formula, case, functional, remark, energy of the segregated solute minus that of the solute on a substitutional site in bulk RuAl [eV]
Si substituting for Ru at the Σ9 (221)[1-10] symmetric tilt grain boundary in CsCl-type RuAl, "substituting for Ru 1.6 Å from the boundary plane, one solute atom per 0.80 nm²", r2SCAN, not checked against measurements; the solute relaxes over 1 Å off that site, -1.10